{"compound": "MgPd7Te2", "space_group": "Fmmm", "system": "S_Te defect, substitution level 1/6", "method": "GAM", "remark": "doubtful: it includes the strain energy of another functional's geometry", "substitutional energy [eV]": 0.85}